Simulation summary

Ga3Sc2AlN6 (P31m) was studied in PBEsol (remark: without LO-TO splitting), where its ω_max(Γ) equals 714 cm-1.
tetragonal ZnNiNb3 (I4mm, #107) was studied in PBE, where its bulk modulus equals 160 GPa.
Within PBE, a (001)-oriented surface of galena (lead sulfide) (t_film = 15.0 Å) is found to have an ionization potential (IP) of 4.40 eV. Experiment gives PbS (Fm-3m) an ionisation energy of 5 eV (photoemission threshold).
monoclinic Al2GaPSb2 (Cm, #8) was studied in MACE-MPA-0+D3(BJ) (machine-learned potential), where its average volume per atom equals 25.3 Å3/atom.
A (001)-oriented film of iron monoboride (ca. 8 Å thick, outermost iron exchanged for nickel) was studied in r2SCAN, where its density of electronic states g(E) within roughly 0.2 eV on either side of the Fermi level equals 0.390 states/eV per atom, its spin polarization around the Fermi energy equals -41.10 % and its highest spin magnetic moment among all atomic sites equals 2.152 μB.
monoclinic Ga5N2PAs2 (Cm, #8) was studied in PET-OMat-S (machine-learned potential), where its shear modulus (VRH average) equals 55.01 GPa and its modulus of elasticity (Hill average) equals 136.7 GPa.
Bi substituting for Mo in trigonal MoWSTe3 (P3m1, #156) (1 in every 4 substituted) was studied in MACE-MPA-0 (machine-learned potential) (remark: doubtful: it includes the strain energy of another functional's geometry), where its substitution energy equals 3.04 eV.
Within HSE06@PBE, a (010)-oriented surface of monoclinic ZnHg2CdS4 (Cm, #8) (t_film = 6.2 Å) is found to have a calculated minimum direct band gap of 2.221 eV.
Within PBE, a (001)-oriented surface of monoclinic zinc metaphosphate (C2/c, #15) (t_film = 4.7 Å) is found to have a surface energy σ of 0.78 J/m^2.
Within r2SCAN, Ge substituting for Ga in rhombohedral GaCu2Ba (R-3m, #166) (25% Ge substitution) is found to have a density of electronic states g(E) within roughly 0.4 eV on either side of the Fermi level of 0.446 states/eV per atom.
Within LDA, a (100)-oriented surface of alpha-potassium bifluoride (I4/mcm, #140) (t_film = 11.2 Å) is found to have a conduction band minimum below the vacuum level of 1.72 eV.
Within r2SCAN, a (010)-oriented surface of monoclinic VTi2Zr3C6 (C2/m, #12) (t_film = 14.3 Å) is found to have a work function Φ of 3.23 eV.